DFT results

Crystal & Case & Theory & Remark & Solute segregation energy, referenced to a substitutional site in bulk Mo (negative values favour segregation) [eV] \\
\hline
Al impurity at the Sigma 3 (111) symmetric tilt boundary about [11̄0] in bcc Mo & solute on the Mo site 1.9 Å away from the interface plane, boundary area of 0.69 nm² per solute atom & r2SCAN meta-GGA & this method missed its lab check & 0.04 \\